Simulation summary

- bixbyite (Ia-3) Y2O3 with a hydroxylated (111) face carrying bridging OH at an areal density of 3.1 nm⁻², C atom (in C2F3O2; bonded to 2 O and C) of the adsorbed product of the step OH* + CF3COOH → O2CCF3* + H2O, θ = 0.52 nm⁻²: r²SCAN+rVV10 (remark: the product may have lower forms) minimum bond distance r_min(C–O) 1.24 angstrom, d_max(C–O) 1.26 angstrom, d_C-C 1.56 angstrom, height z (z = 0 at the top heavy atom of the adsorbate-free surface) 0.8 angstrom
- hydroxyl-covered monoclinic HfO2(001) with a bridging OH density of 7.6 × 10¹⁴ cm⁻², C atom (bonded to 2 O and C) of intact adsorbed acetic acid, θ = 0.95 nm⁻²: r²SCAN+rVV10 (remark: at best metastable, as a reacted form is lower) minimum bond distance r_min(C–O) 1.24 angstrom, d_max(C–O) 1.30 angstrom, d_C-C 1.49 angstrom, height z (z = 0 at the top heavy atom of the adsorbate-free surface) 2.0 angstrom